Computed values

formula  space group  system  theory  remark  result
Pca2₁ ZrO2 with 9.38% Ge on the cation sites  -  stress-free, one Zr29Ge3O64 SQS, monodomain, 1 = long axis, 3 = polarization direction with fluorite as the nonpolar reference  r2SCAN+rVV10  not checked against measurements; the polar phase is strongly distorted  C44 67 GPa; C55 37 GPa; C66 88 GPa
amorphous InGaZnO_x (In/Ga/Zn molar ratio 1/3/2)  -  O vacancy (charge +1; the missing O was bonded to 1 In and 2 Ga; nearest metals Ga at 1.8 Å, Ga at 1.8 Å, In at 2.5 Å, Ga at 3.0 Å and Zn at 3.2 Å)  DFT-r2SCAN  not checked against measurements; a learned potential made the glass; this form is never the stable one in HSE06  standard deviation of the full EPR spectrum due to In, Ga and H hyperfine splittings 46.8 mT; second-moment width √M_2 of the full In, Ga and H ESR hyperfine envelope omitting the nucleus with the largest share of M_2 26.7 mT; spin participation ratio (as a fraction of a cell of about 170 atoms) 0.049
reaction Ni(CH2CHCH2)(Cp)* + H* → Ni(CH2CHCH2)* + CpH* on Si-terminated NiSi2(111)  -  -  r2SCAN+rVV10//rev-vdW-DF2  the same calculation in rev-vdW-DF2 missed its lab check; the path may rise further; only an estimate, as no saddle converged  activation barrier from reactants adsorbed at infinite separation 1.20 eV
amorphous InGaZnO_x (In/Ga/Zn molar ratio 1/3/6)  -  O atom (bonded to 1 In and 3 Zn at 1.96 to 2.23 Å), defect-free quenched configuration #2  DFT-r2SCAN  such values missed their lab check; a learned potential made the glass  C_Q(¹⁷O) -2.77 MHz; asymmetry parameter η of the electric field gradient tensor 0.44
alpha-Al2O3  -  nitrogen atom occupying an oxygen lattice site, most stable configuration of each charge state  DFT-HSE06  the spin is unsure; the supercell may bias an open shell's anisotropy; not checked against measurements  Fermi level above E_V at which the stable charge state changes between +1 and 0, for a hydrostatic volume change of -1.5% 1.242 eV; Fermi level above E_V at which the stable charge state changes between +1 and 0, for a hydrostatic volume change of +1.5% 1.308 eV; defect level E(+1/0) − E_v, (001) biaxial strain of -2% 1.036 eV; defect level E(+1/0) − E_v, (001) biaxial strain of +2% 1.304 eV; CTL (+1/0) from the valence band edge at -1% strain, [100] uniaxial loading, most favourable orientation 1.242 eV; CTL (+1/0) from the valence band edge at +1% strain, [100] uniaxial loading, most favourable orientation 1.279 eV
one Mo atom on free-standing monolayer 1T-SnS2 with one S vacancy in the upper face  -  -  rev-vdW-DF2 on r2SCAN+rVV10 geometries  not checked against measurements; from below, a trap on the path costs more to leave; the highest hop lies on one face, not in the crossing  energy barrier for penetration through the sheet from above, measured from the landing site 1.31 eV; penetration barrier from below, relative to the landing site 1.80 eV
bare Ru(0001)  -  reaction HfCl4 → HfCl3* + Cl* at a full inhibitor layer of trimethylamine (bound by NMe3 → C3H8N* + ½ H2; 3.2 per nm²), 1.57 nm² cell  rev-vdW-DF2//r2SCAN+rVV10  not checked against measurements; the inhibitors move aside, over an unknown barrier  ΔE, separated reactants → adsorbed products -1.57 eV
gas-phase dissociation WF5(NEt2)⁺ → WF4(NEt2) + F⁺  -  -  ωB97M-V//ωB97X-D3(BJ)  not checked against measurements; the ion is at best metastable  ΔE_diss(0 K) 12.79 eV
TiSi2  Fddd, No. 70  niobium atom occupying a titanium lattice site  DFT-r2SCAN  -  QTAIM atomic charge q(Nb) 0.84 e; local magnetic moment on Nb 0.0 μ_B; defect relaxation volume 1.8 Å^3; nearest Nb–Si separation 2.58 Å; nearest Nb–Ti separation 3.19 Å
gas-phase reaction Ag(NEt2) → Ag + NEt2  -  -  PBE0-D3(BJ)  not checked against measurements  bond dissociation enthalpy (BDE) at 298 K 113.9 kJ mol⁻¹; molar reaction entropy Δ_rS_m at 298 K and 1 bar 130 J/(mol K)
amorphous InGaZnO_x (In/Ga/Zn molar ratio 4/2/3)  -  O atom (bonded to 3 In and 1 Ga at 1.86 to 2.28 Å), defect-free quenched configuration #4  HSE06 on r2SCAN geometries  such values missed their lab check; a learned potential made the glass  C_Q(¹⁷O) 2.73 MHz
AlN (wurtzite), Nd content 4.17% of cation sites  -  unstressed single-domain crystal, disorder represented by a single Al46Nd2N48 quasirandom cell  DFT-r2SCAN  not checked against measurements  C11 374 GPa; C12 135 GPa; C13 107 GPa; C33 360 GPa; C44 111 GPa
amorphous In-Ga-Zn oxide (In:Ga:Zn = 2:1:3)  -  In atom (bonded to 5 O at 2.09 to 2.18 Å) (the lower in coupling of 2 such), defect-free, quenched sample 2  r2SCAN with semicore states  such values missed their lab check, which had only other elements; a learned potential made the glass  C_Q(¹¹⁵In) 211 MHz
O vacancy near the interface between monoclinic HfO2(001) and amorphous SiO2, HfO2 on top  -  0.2 Å into the monoclinic HfO2 from interface 1, at a site bonded to 2 Hf + 1 Si  DFT-HSE06  one site in one model; one charge is only metastable; the defect moves or rebonds away from this site; this method missed its lab check; includes rebonding  vertical charge-transition level from +1 to +2, measured from the m-HfO2 valence-band maximum 0.34 eV; ΔQ (+2/+1) 26.1 amu^½ Å
hydroxylated monoclinic ZrO2 (-111) surface with a bridging OH density of 4.5 nm⁻²  -  MoCl5 adsorbed on a full inhibitor layer of bis(dimethylamino)dimethylsilane (bound by SiMe2(NMe2)2 + H* → SiC4H12N* + C2H7N; 2.3 per nm²), less one molecule per cell,, 1.33 nm² surface unit cell  r2SCAN+rVV10  not checked against measurements; includes a rearrangement of the surface  E_ads of the molecule (negative = bound) -3.59 eV
the gas-phase reaction In(vinyl)3 → InH(vinyl)2 + C2H2  -  -  transition-state theory on ωB97M-V//PBE0-D3(BJ)  not checked against measurements  log10 k∞ (s⁻¹) at 200 °C -10.5; log10 k∞ (s⁻¹) at 300 °C -6.1; log10 k∞ (s⁻¹) at 400 °C -3.0
the Wulff shape of antipolar orthorhombic (Pbca) HfO2  -  long axis a, bare, built from the faces (001), (010), (011), (100), (201), (210), (211)  r2SCAN+rVV10  not checked against measurements  area share of the (211) faces 91 %; area share of the (100) faces 2 %; area share of the (001) faces 3 %; area share of the (010) faces 3 %; area share of the (011) faces 0.0 %; area share of the (201) faces 0.0 %
lone Br atom on a substrate-free monolayer of hexagonal BN with one vacant N site  -  the relaxed defect's two sides differ, and one is called the upper  rev-vdW-DF2 on r2SCAN+rVV10 geometries  r2SCAN+rVV10 missed the one such barrier measured; the atom probably desorbs more easily than it passes; assumes that the spin changes freely; partly strain, at r2SCAN+rVV10's lattice constant  barrier to pass through the sheet from where it lands (from above) 6.65 eV; barrier to pass through the sheet from where it lands (from below) 6.65 eV
Sr4Hf3O10 member of the Ruddlesden-Popper homologous series  -  unstressed P21/c structure  r2SCAN+rVV10  not checked against measurements; the Ruddlesden-Popper cell can't hold tilts that may lower it  effective coordination number (ECN) of hafnium 6; maximum Hf displacement from the ideal position 0.09 Å; maximum O displacement from the ideal position 0.40 Å
clean Si(001)-(2×1) capped with a single atomic layer of Ge  -  reaction Al (adatom) + Ge (top layer) → Al (top layer) + Ge (adatom) (an adatom's exchange into the top layer), surface cell area 2.36 nm²  RPBE//r2SCAN+rVV10  not checked against measurements  reaction energy, E(products) − E(reactants) 0.02 eV
one Sb atom on free-standing graphene with a 21.8° tilt boundary of pentagons and heptagons  -  at the transition state for passing through  r2SCAN+rVV10  -  out-of-plane distance from the centre plane of the sheet 0.06 Å; electrons lost by Sb according to Bader charge analysis 1.67 e; local magnetic moment on the Sb atom from Hirshfeld partitioning 0.38 μ_B; total spin moment M_tot 0.99 μ_B; minimum Sb–C separation 1.99 Å; ΔE_def(sheet) 12.45 eV
the gas-phase dissociative electron attachment e⁻ + GaMeI2 → GaI2⁻ + CH3  -  -  PBE0-D3(BJ)//ωB97X-D3(BJ)  not checked against measurements  0 K thermochemical threshold energy -0.20 eV
gas-phase ligand exchange SiCl4 + Al(N(CH3)2)3 → SiCl3N(CH3)2 + Al(N(CH3)2)2Cl  -  -  ωB97X-D3(BJ)  -  distance between the Si and Cl atoms of the reacting bond in the first reactant 2.02 Å; Si-Cl Mayer BO (reacting bond, reactant 1) 1.25; Hirshfeld charge of Si in the first reactant 0.34 e; reacting Al-N bond distance in reactant 2 1.78 Å; Al–N Mayer bond order in the second reactant (reacting bond) 1.11; Hirshfeld partial charge on the Al atom of the second reactant 0.58 e
H-terminated Ge(100)-(2×1) (one H per dimer atom)  -  etch step (*Ge)GeF3 + HF(g) → *GeH + GeF4(g) (HF breaking the last Ge-Ge back bond; once the site has reacted with 2 HF), 1.28 nm² supercell  HSE06-D3(BJ)//r2SCAN+rVV10 with a ωB97M-V cluster correction  not checked against measurements  binding energy of the reactant to the surface (negative if bound) -0.36 eV
substrate-free Hf0.5Zr0.5O2 film with a thickness of 12 cation layers, cut parallel to the (001) plane of the polar Pca21 crystal  -  spontaneous polarization along c, Hf/Zr/Hf/Zr plane sequence, 2 H2O/26 Å² adsorbed on each face, 1 H⁺/26 Å² shifted from the + face to the − face  LDA on r2SCAN+rVV10 geometries  not checked against measurements  surface energy per unit area (mean of both faces, relative to the crystal and free H2O at 0 K) -0.61 J m⁻²; E_rel w.r.t. monoclinic P21/c bulk and H2O(g) at 0 K -40.0 meV per cation; total energy of the corresponding bulk phase relative to the bulk m-phase (P21/c) 43.9 meV per cation
gaseous SeCl⁺  -  triplet, cation of: selenium monochloride  ωB97X-D3(BJ)  -  zero-point energy 0.035 eV; ω_e 557 cm-1
gaseous WCpH  -  name: (cyclopentadienyl)hydridotungsten  B2GP-PLYP-D3(BJ)//ωB97X-D3(BJ)  the singlet is spin-contaminated, so the true gap is probably about twice this  S–T gap E_singlet − E_triplet (without ZPVE) 0.11 eV
second transition state in the aqueous cleavage of the Si-N bond of Si(NHSiH3)F2-NHSiH3 (a cluster model of silicon nitride) by HF with H3O⁺  -  3 further explicit waters, etchant at 1 mol/L, its parts already together, associative path; at this point: H transfer  B3LYP-D4/C-PCM  -  r(Si–N_leaving) 1.793 Å; magnitude of the imaginary frequency ν‡ 832 cm-1
hydroxylated bixbyite In2O3(111), with 3.4 bridging OH per nm²  -  Hf atom (in C9H24HfN3; bonded to 3 N, and to 2 O of the surface) of the adsorbed product of the step O-H* + Hf(NEtMe)4 → O-Hf(NEtMe)3* + HNEtMe, coverage 0.56 per nm²  PBEsol ΔSCF on r2SCAN+rVV10 geometries  its lab check passed, but had no case like this; its calibration, in a metal, may not carry over; the product may have lower forms; less sure for a transition metal in a compound  Hf 4f7/2 core-electron binding energy (CEBE) from the adsorbate-free substrate's vacuum level on a scale anchored to one measured line 19.19 eV
cubic CdS  F-43m, No. 216  arsenic atom occupying a cadmium lattice site  r2SCAN with HSE06 band edges  a charge may not be stable; an unsure finite-size correction  trap level E_t − E_v (+3/+2) 0.19 eV; trap depth E_c − E_t (+3/+2) 1.91 eV
Si(100)-(2×1), with one H on each dimer atom  -  reaction Si-H* + SnCl4 → Si-Cl* + SnHCl3, 1.18 nm² cell, gas at 10 Pa  transition-state theory on r2SCAN+rVV10  this method missed its lab check on sticking probabilities  log10 of the net rate per site in s⁻¹ at 150 °C, for this reaction in the absence of competing ones -7.9; log10 of the net rate per site in s⁻¹ at 250 °C, for this reaction in the absence of competing ones -6.4; log10 of the net rate per site in s⁻¹ at 350 °C, for this reaction in the absence of competing ones -5.3; log10 of the net rate per site in s⁻¹ at 450 °C, for this reaction in the absence of competing ones -4.5
reaction AlH2(hfac)* → AlH(hfac)* + H* on Al-terminated θ-CuAl2(001)  -  hfac: hexafluoroacetylacetonate  optB88-vdW//rev-vdW-DF2  the same calculation in rev-vdW-DF2 missed its lab check  reaction barrier measured from the adsorbed reactant 0.66 eV; transition-state energy relative to the gas-phase reactant -2.30 eV